{"formula": "B4 C1 Cl6 O1", "sg": "R3m", "case": "at 0.5 GPa", "xc": "HSE06+D3", "remark": "doubtful: the result may have an error that comes from the set-up or the analysis", "conduction-band effective mass [m_e]": 2.19}
{"formula": "Ca2PbO4", "sg": "I4/mmm", "case": "on the lattice of Ca2ZrO4", "xc": "MGGAC", "conduction-band effective mass [m_e]": 0.41}